Calculated properties

When hexagonal VNi<sub>3</sub>Pt<sub>3</sub> (space group P6<sub>3</sub>/m, No. 176) is calculated with r2SCAN, the nearest neighbours (Ni–Pt) is 2.54 Å and the nearest neighbours (V–Pt) is 2.64 Å. We ran r2SCAN+rVV10 on C14H18Cl2N2O2 (space group P-1) and found that its elastic constant (C24) is -18.4 GPa, its elastic constant (C25) is 3.2 GPa, its elastic constant (C26) is -7.8 GPa, its elastic constant (C34) is -5.4 GPa, its elastic constant (C35) is 3.5 GPa and its elastic constant (C36) is -3.2 GPa. When orthorhombic palladium diarsenide (space group Pnnm, No. 58) is calculated with r2SCAN, the interband ε2 (3 eV) is 21 and the interband ε2 (5 eV) is 7.1. When tetragonal Mg<sub>5</sub>PdSn (space group P4/mmm, No. 123) is calculated with r2SCAN, the field gradient Vzz (Pd) is -4.45 ×10²¹ V/m², the field gradient's asymmetry (Pd) is 0.00, the quadrupole coupling size (Pd) is 71.1 MHz, the highest NQR line (Pd) is 21.3 MHz, the field gradient Vzz (Sn) is 12.4 ×10²¹ V/m² and the field gradient's asymmetry (Sn) is 0.00. We ran r2SCAN on tetragonal Y<sub>2</sub>ScAlN (space group P4/mmm, No. 123) and found that its plasma frequency is 3.13 eV, its rms Fermi velocity is 3.93 ×10⁵ m/s, its resistivity times mean free path is 20.2 ×10⁻¹⁶ Ω m², its lowest plasma frequency is 3.12 eV, its highest plasma frequency is 3.14 eV and its resistivity times mean free path along best axis is 20.0 ×10⁻¹⁶ Ω m². We ran r2SCAN+U+rVV10 on monoclinic C<sub>2</sub>H<sub>7</sub>Cl<sub>2</sub>MnNO<sub>2</sub> (space group C2/c, No. 15) and found that its magnetic moment is 0.00 μB per atom. We ran r2SCAN+rVV10 on triclinic C<sub>13</sub>H<sub>12</sub>Cl<sub>2</sub>O<sub>6</sub>Zn (space group P-1, No. 2) and found that its distance to the next valence band is 0.01 eV. When La4NiCu3 (space group Pm) is calculated with r2SCAN, the states at the Fermi level is 0.96 per eV per atom. When SrFe2P4 (space group I4/mmm) is calculated with r2SCAN, the mean spins with what they induce (Fe) is 0.55 μB. We ran r2SCAN on tetragonal PuPd<sub>6</sub>Hg (space group P4/mmm, No. 123) and found that its magnetic moment is 0.00 μB per atom. We ran r2SCAN on SrAg2ZrCl8 (space group P-1) and found that its r2SCAN gap without the coupling is 2.34 eV. When CsSe2IO8 (space group C2/m) is calculated with r2SCAN shifted to the HSE06 gap, the refractive index at long wavelengths is 1.86, the electronic permittivity is 3.48, the refractive index at 589 nm is 1.92, the birefringence at long wavelengths is 0.281, the birefringence at 589 nm is 0.321 and the Abbe number is 22. When monoclinic CaBiO<sub>2</sub>Cl (space group P2<sub>1</sub>/m, No. 11) is calculated with r2SCAN + SOC, the valence spin splitting is 0.00 meV, the valence spin splitting coefficient α is 0.00 eV Å, the conduction spin splitting is 0.00 meV and the conduction spin splitting coefficient α is 0.00 eV Å. We ran r2SCAN on monoclinic LaCeY<sub>2</sub>N<sub>4</sub> (space group P2/m, No. 10) and found that its states at the Fermi level per eV per atom of its element (La 5d) is 0.20, its states at the Fermi level per eV per atom of its element (La 4f) is 0.029, its states at the Fermi level per eV per atom of its element (Ce 5d) is 0.18, its states at the Fermi level per eV per atom of its element (Ce 4f) is 2.30, its states at the Fermi level per eV per atom of its element (Y 4d) is 0.15 and its states at the Fermi level per eV per atom of its element (N 2p) is 0.036. We ran r2SCAN+rVV10 on orthorhombic RbLa<sub>2</sub>CuS<sub>4</sub> (space group Cmcm, No. 63) and found that its band centre from the valence band top (filled shells, Cu 3d) is -1.50 eV, its electrons per atom (filled shells, S 3p) is 4.8 and its band centre from the valence band top (filled shells, S 3p) is -2.47 eV. We ran r2SCAN+rVV10 on monoclinic La<sub>4</sub>P<sub>2</sub>TeS (space group P2/m, No. 10) and found that its formation energy is -2.02 eV per atom. When orthorhombic PrNiGe<sub>3</sub> (space group Cmmm, No. 65) is calculated with r2SCAN, the unscreened plasma energy of free electrons is 3.90 eV, the least unscreened plasma energy over polarisations is 2.43 eV, the lowest plasmon is 15.65 eV, the sunlight absorbed by an opaque piece is 45 %, the daylight through a 10 nm film is 23 % and the width of hyperbolic range is 0.00 eV. We ran r2SCAN on Zr8Sn2Sb (space group C2/m) and found that its absorption of a small sphere in water (400 to 700 nm) is 14 μm²/μm³ and its absorption of a small sphere in water (700 to 1350 nm) is 4.5 μm²/μm³. We ran HSE06 on tetragonal Na<sub>2</sub>HgGeS<sub>4</sub> (space group I-4, No. 82) and found that its calculated least direct gap is 2.94 eV, its calculated band gap with spin-orbit coupling is 2.94 eV and its calculated least direct gap with spin-orbit coupling is 2.94 eV. When trigonal Th<sub>2</sub>AsI<sub>2</sub> (space group P-3m1, No. 164) is calculated with r2SCAN+rVV10, the formation energy is -1.42 eV per atom. We ran r2SCAN+rVV10 on trigonal Hg<sub>3</sub>NbF<sub>6</sub> (space group P-31m, No. 162) and found that its density is 8.20 g/cm³. When the 237Np Mössbauer parameters of monoclinic Tl<sub>3</sub>NpSn<sub>2</sub>Te<sub>6</sub> (space group C2/m, No. 12) is calculated with r2SCAN+rVV10, the isomer shift against NpAl2 (Np) is 3 mm/s. We ran r2SCAN+rVV10 on Cs2PbNp3S8 (space group R3m) and found that its mean Bader basin volume (Cs) is 39.9 Å³, its mean Bader basin volume (Pb) is 36.1 Å³, its mean Bader basin volume (Np) is 19.5 Å³ and its mean Bader basin volume (S) is 34.1 Å³. When cubic FeRuRhGa (space group F-43m, No. 216) is calculated with r2SCAN, the states at the Fermi level is 0.38 per eV per atom.